Computed values

- ZnHg3S4 in R3m: r2SCAN meta-GGA ρ_calc 6.789 g/cc, average distance from each atom to its closest neighbor 2.467 Å, cell parameter a 4.077 Å, unit-cell parameter c 40.53 Å, mean bond length between the S site and its 4 nearest neighbours 2.512 Å